Computed values

compound & symmetry & system & theory & remark & result & experimental value \\
\hline
symmetrical tilt grain boundary (10-13)[1-210] in hcp hafnium & - & - & r2SCAN & not checked against measurements & work of separation relative to the crystal's relaxed free surfaces 3.75 J/m^2; energy per unit area to cleave the defect-free crystal along the boundary planes 4.17 J/m^2 & - \\
bare Mo(110) & - & band of the antisymmetric deformation of CH3 bonded to C (2 modes per cell) at the reacting site after the step EtSH → SEt* + H* (EtSH dissociates at a bond to H), 1.1 nm² cell & rev-vdW-DF2 & not checked against measurements; the product may have lower forms & integrated IR absorption intensity per cell, polarised along the surface normal 2.8 km/mol & - \\
Ru(0001) with a quarter monolayer of atomic oxygen adsorbed at hcp hollows in a (2×2) arrangement & - & surface Ru atom (bonded to H, O and 9 Ru; 1.1 Å below the adsorbate-free surface's top heavy atom; one of 2 alike) beside reacted PH3 (split into PH2 (on Ru) and H (on Ru)), coverage 0.99 per nm² & PBEsol ΔSCF on r2SCAN+rVV10 geometries & its lab check passed, but had no case like this; other products may be lower & Ru 3d5/2 XPS peak position on a Fermi-referenced binding-energy scale calibrated with one measured line 280.03 eV; Ru 3d5/2 binding energy shift relative to the substrate peak 0.04 eV & - \\
vacuum-separated ZrO$_2$ (110) slab containing 8 cation layers and constructed from the monoclinic structure (space group P21/c) & - & with 1 HCl taken up on each face per 39 Å² cell & PBEsol on r2SCAN+rVV10 geometries & not checked against measurements; sensitive to the arrangement of H & magnitude of the vacuum-level offset between the two faces 0.00 eV & - \\
amorphous InGaZnO4 of low density (5.53 g/cm³) & - & Zn atom (bonded to 4 O; 3.38 Å from the defect) at an O vacancy holding two H (charge +2; as one H on metal and a hydroxyl; the missing O was bonded to 2 In and 1 Zn; nearest metals In at 2.1 Å, In at 2.1 Å, Zn at 2.6 Å, Zn at 3.6 Å and Zn at 3.6 Å) & LAK on r2SCAN geometries & such values missed their lab check; a learned potential made the glass & ⁶⁷Zn NQCC (C_Q) -20.8 MHz & - \\
silicon dioxide & P3$_1$21 & α-quartz structure, in hydrostatic tension & PBEsol & - & mean stress σ$_m$ in hydrostatic tension at 16% mean normal strain 28.2 GPa; mean stress σ$_m$ in hydrostatic tension at 17.3% mean normal strain 28.8 GPa; mean stress σ$_m$ in hydrostatic tension at 18% mean normal strain 28.7 GPa; mean stress σ$_m$ in hydrostatic tension at 18.5% mean normal strain 28.3 GPa; mean stress σ$_m$ in hydrostatic tension at 19% mean normal strain 26.5 GPa; mean stress σ$_m$ in hydrostatic tension at 19.5% mean normal strain 25.2 GPa & - \\
iridium & Fm-3m & Li_Ir at the (111) intrinsic stacking fault & r2SCAN & not checked against measurements & segregation energy at the site closest to the fault plane (negative = bound) -0.412 eV & - \\
rearranged NH$_2$- and NH-terminated amorphous Si$_3$N$_4$ surface in which 1.7 NH$_2$ groups per nm² have been replaced by fluorine & - & 1.16 nm² cell & r2SCAN+rVV10 & from a provisional projection; one patch of a glass that a learned potential made & ⟨ICOHP⟩ of intact Si–N back bonds, before modification, surface Si sites taking up 1 added F -7.89 eV; avg. ICOHP (Si–N back bonds, intact), after modification, surface Si bound to 1 added F -8.20 eV & - \\
Cu$_4$Hf$_3$Si$_2$ & P-62m & r2SCAN structure & HSE06 & - & ρ₀λ product along a (constant mean free path approximation) 27.8 ×10⁻¹⁶ Ω m²; (ρ₀λ)_c, constant mean free path 26.7 ×10⁻¹⁶ Ω m²; product of bulk resistivity and electron mean free path ρ$_{0λ}$ (constant λ, conductivity averaged over directions) 27.5 ×10⁻¹⁶ Ω m² & - \\
clean Si(001)-(2×1) surface & - & band of the Ge-Si stretch of SiH2 bonded to C and Ge (one mode per cell) at the reacting site after the step SiH3CH3(g) → SiH2CH3* + H* (at neighbouring atoms of two dimers in one row (bare Si and bare Ge)), 2.4 nm² cell & rev-vdW-DF2 & the product may have lower forms & mean bond length ⟨r⟩ of the stretching bonds 2.389 angstrom & - \\
amorphous TiO2 with 4.1 OH per nm² & - & reaction O-H* + Ru(EtCp)2 → O-Ru(EtCp)* + EtCpH (Ru(EtCp)2 = bis(ethylcyclopentadienyl)ruthenium), 1.46 nm² cell & rev-vdW-DF2//r2SCAN+rVV10 & r2SCAN+rVV10 missed its lab check on barriers; one patch of a glass that a learned potential made & E$_a$ from the adsorbed state 1.55 eV; apparent barrier (transition state vs. separated reactants) 0.45 eV & - \\
polar orthorhombic (Pca21) Hf0.5Zr0.5O2 with Si on 3.12% of the cation sites and uncompensated vacancies on 1.56% of the O sites & - & stress-free, one quasi-random Zr16Hf15SiO63 cell, single domain, axis 1 the long one and 3 along the polarization as counted from fluorite & PBEsol & not checked against measurements & stiffness matrix element C11 344 GPa; stiffness matrix element C22 356 GPa; stiffness matrix element C33 357 GPa; stiffness matrix element C23 119 GPa; stiffness matrix element C13 103 GPa; stiffness matrix element C12 128 GPa & - \\
cobalt & P6$_3$/mmc & (11-24)-oriented surface, unreconstructed, vicinal to (0001) & RPBE on rescaled PBEsol geometries & not checked against measurements & surface energy 2.3 J/m^2 & Co (Fm-3m): mean surface energy = 1.95 J/m² (solid at melting point) \\
gaseous TiCl3(NH2)⁺ & - & doublet, cation of: amidotrichlorotitanium & ωB97X-D3(BJ) & - & zero point energy (ZPE) 0.777 eV; smallest harmonic wavenumber 67 cm^-1; maximum harmonic wavenumber ν̃_max 3533 cm^-1 & - \\
HZO & Pc & N$_{\mathrm{i}}$ defect, polar orthorhombic phase, Hf and Zr in alternate (001) planes, charge +2, spin 1/2, about C1 symmetry, nucleus: Hf with 7 O at 2.07 to 2.30 Å, 3.09 Å from the atom with the most spin & PBEsol on HSE06 geometries & the isotropic part lacks core polarization & isotropic hyperfine coupling constant of ¹⁷⁷Hf 26.1 MHz; ¹⁷⁷Hf dipolar HFC A$_{dip}$ (A∥ = A$_{iso}$ + 2A_dip) 3.81 MHz & - \\
Lu + Os system (two neutral atoms in free space) & - & lowest electronic state found, relative to the separate atoms & scalar-relativistic MP2 & not checked against measurements; lacks spin-orbit coupling, which matters here & interaction energy at a separation of 1.1 Å 152.3 eV; interaction energy at a separation of 1.2 Å 89.83 eV; interaction energy at a separation of 1.3 Å 51.96 eV; interaction energy at a separation of 1.4 Å 28.76 eV & - \\
bare Cu(111) surface & - & reaction HfCp(NMe2)3 → C11H22HfN3* + H* (by C-H scission; HfCp(NMe2)3 = (cyclopentadienyl)tris(dimethylamido)hafnium) at a full inhibitor layer of HCOOH (bound by HCOOH → CHO2* + ½ H2; 6.7 per nm²), less one molecule per cell,, 1.48 nm² cell, gas at 10 Pa & transition-state theory on rev-vdW-DF2//r2SCAN+rVV10 & not checked against measurements; assumes that the H is carried off; with estimated vibrations & log10 of the site-normalised net rate (s⁻¹) at 150 °C, parallel reactions not considered 3.8; log10 of the site-normalised net rate (s⁻¹) at 250 °C, parallel reactions not considered 2.7; log10 of the site-normalised net rate (s⁻¹) at 350 °C, parallel reactions not considered 1.9 & - \\
Al replacing Ni at the (101) twin boundary in NiSi with the MnP structure & - & one solute atom per 1.01 nm² & RPBE & not checked against measurements; the fracture surfaces are metastable & Rice-Wang strengthening energy per solute atom (positive = strengthening, negative = embrittling), solute left at its as-cleaved site -0.34 eV & - \\
Si–N bond cleavage in Si(OSiH$_3$)$_2$(OH)-NHSiH$_3$ (silicon oxynitride cluster model) by H2O in aqueous solution & - & 3 further explicit waters, in pure water, associative path & r2SCAN-D4/SMD//B3LYP-D4 & this method missed its lab check; in ωB97M-V/SMD it lies below a neighboring minimum, so is no barrier from that side & G$_{rel}$ of the 2nd TS (H transfer, 25 °C, reference: reactants at infinite separation) 65.3 kJ mol⁻¹; G(TS3, H transfer) − G(isolated reactants) at 25 °C 61.9 kJ mol⁻¹; ΔG(isolated reactants → Si–N cleavage TS4) at 25 °C 19.4 kJ mol⁻¹ & - \\
monoclinic hafnia & - & F$_{\mathrm{O}}$–F$_{\mathrm{i}}$ complex, charge -1, spin 1/2, on the O site with 3 Hf at a mean 2.08 Å, about C1 symmetry, nucleus: Hf with 7 O at 2.04 to 2.21 Å, 4.06 Å from the atom with the most spin & DD-PBE0 on HSE06 geometries & hardly checked against measurements for such a metal; the orbital term is left out, and may be large; the isotropic part lacks core polarization & isotropic hyperfine coupling constant of ¹⁷⁷Hf 21.7 MHz; ¹⁷⁷Hf dipolar HFC A$_{dip}$ (A∥ = A$_{iso}$ + 2A_dip) -0.80 MHz & - \\
gallium(III) phosphide & F-43m & 90° Shockley partial dislocation, Burgers vector 1/6⟨112⟩, line along ⟨110⟩, glide plane (111), core structure: glide set, with the single-period reconstruction, dipole array with cores 19 Å apart & HSE06 on r2SCAN geometries & not checked against measurements; the cell has little or no gap, so it may not be converged & average line energy of the Ga- and P-terminated dislocation cores, sum of core, elastic strain and fault terms 0.683 eV/Å & - \\
scission of chemisorbed SiH$_3$SiH$_2$ into adsorbed SiH$_3$ and adsorbed SiH$_2$ on CsCl-type RuSi(110) with Ru/Si termination & - & - & rev-vdW-DF2 & - & TS bond distance of the cleaving Si–Si bond 4.43 angstrom; ν$_{imag}$ of the transition state (magnitude, slab frozen) 75 cm^-1; Q$_{ads}$^TS (Bader, net) 0.43 e; zero-point vibrational energy correction to the forward reaction barrier -0.04 eV & - \\
TiN(100) (clean surface) & - & reaction CHO2* → H* + CO2 at a full inhibitor layer of HCOOH (bound by HCOOH → CHO2* + ½ H2; 5.6 per nm²), 1.78 nm² cell & r2SCAN+rVV10 & - & Bader charge of the reacting C atom at the transition state 2.31 e; Bader charge of the reacting H atom at the transition state -0.46 e & - \\
gas-phase reaction [LiI]2 → 2 LiI & - & - & a collision-limit estimate on ωB97M(2)//PBE0-D3(BJ) & not checked against measurements & log10 of the upper limit to the high-pressure-limit rate constant (s⁻¹) at 200 °C -4.1; log10 of the upper limit to the high-pressure-limit rate constant (s⁻¹) at 300 °C -0.6; log10 of the upper limit to the high-pressure-limit rate constant (s⁻¹) at 400 °C 1.8 & - \\